compound & symmetry & system & functional & compression modulus [GPa] \\
\hline
tetragonal Ru₅AgCo₄ & #123 & - & PET-OMat-S (machine-learned potential) & 209 \\
hexagonal PdCoS₂ & #187 & - & DFT-PBEsol & 130 \\
cubic ReRb₃H₆ & #225 & - & PET-OMat-S (machine-learned potential) & 23 \\
orthorhombic AlNi₆Ti₅ & #71 & in the Ti₅Ru₆Al lattice & MACE-MPA-0 (machine-learned potential) & 104 \\